Calculated properties

DFT (PBEsol) run on orthorhombic NbPS [Immm, no. 71], under uniaxial strain of +0.5% in the [100] direction finished: longest P bond length in the first coordination shell = 2.571 Å, ⟨ε⊥⟩ = -0.124 %
DFT-LDA run on trigonal BAlAsBi [P3m1, no. 156] finished: mean atomic volume = 19.7 Å3/atom
DFT-LDA run on monoclinic ordered W0.5Mo0.5Si2 [C2/m, no. 12], +3% shear, axes [001] and [010] finished: nearest-neighbor distance averaged over all atoms = 2.560 Å, distance from molybdenum to the closest atom in its first coordination shell = 2.559 Å, longest Mo bond length in the first coordination shell = 2.620 Å
rev-vdW-DF2 run on monoclinic ordered MoSe1.75Te0.25 [Cm, no. 8], under uniaxial strain of +2% in the [001] direction (remark: doubtful) finished: me* = 0.61 m0